| crystal | symmetry | system | theory | remark | result |
|---|---|---|---|---|---|
| LaScP2 | R-3m | on the lattice of LaYP2 | rMS-RPBEl | - | density of states N(E) averaged over approximately E_F ± 0.2 eV 0.069 states/eV per atom |
| Gd2CoAl4Ge2 | I4/mmm | - | N12 | - | density of states N(E) averaged over approximately E_F ± 0.2 eV 0.646 states/eV per atom; spin polarization around the Fermi energy -56.65 %; largest on-site spin moment 6.668 Bohr magnetons |
| As3GeHf2 | P-4m2, no. 115 | - | WC | - | density of states N(E) averaged over approximately E_F ± 0.2 eV 0.323 states/eV per atom |
| CGeSi2 | Pmc21, no. 26 | (100) plane strained biaxially by -0.5% | PBEsol | - | density of states N(E) averaged over approximately E_F ± 0.2 eV 0.080 states/eV per atom; energy difference ΔE with respect to the unstrained lattice 0.675 meV per atom; mean in-plane stress σ_∥ (positive = tensile) -1.465 GPa |
| Co2ErZr | Fm-3m, no. 225 | - | LDA | - | density of states N(E) averaged over approximately E_F ± 0.2 eV 6.865 states/eV per atom; mean Fermi speed 0.467 10⁵ m/s; largest on-site spin moment 0.000 Bohr magnetons |
| iridium monoboride (IrB) | P-6m2, no. 187 | - | HSE06 | - | density of states N(E) averaged over approximately E_F ± 0.2 eV 0.288 states/eV per atom; mean Fermi speed 5.217 10⁵ m/s |
| Hg2MgSeTe2 | Immm, no. 71 | with the lattice vectors of MgCd2SeTe2 | WC | - | density of states N(E) averaged over approximately E_F ± 0.2 eV 0.397 states/eV per atom |
| Co4Ga3Ti | I4/mmm, no. 139 | at 9 GPa | PBEsol | - | density of states N(E) averaged over approximately E_F ± 0.2 eV 0.688 states/eV per atom; spin polarization around the Fermi energy 25.62 %; largest on-site spin moment 0.239 Bohr magnetons |
| Mg7Bi2 | P-31m | on the lattice of In7Bi2 | r2SCAN | doubtful | density of states N(E) averaged over approximately E_F ± 0.2 eV 0.569 states/eV per atom |
| GeTi5 | P-62m, no. 189 | - | HSE06 | - | density of states N(E) averaged over approximately E_F ± 0.2 eV 0.750 states/eV per atom |
| Cu3Ti4 | I4/mmm, no. 139 | - | PBEsol | - | density of states N(E) averaged over approximately E_F ± 0.2 eV 0.620 states/eV per atom |
| CsCl-type RhIn | Pm-3m | +1% biaxial strain in the (110) plane, other dimensions held | OFR2 | - | density of states N(E) averaged over approximately E_F ± 0.2 eV 0.613 states/eV per atom; mean Fermi speed 3.761 10⁵ m/s; energy difference ΔE with respect to the unstrained lattice 3.399 meV per atom; mean in-plane stress σ_∥ (positive = tensile) 3.604 GPa |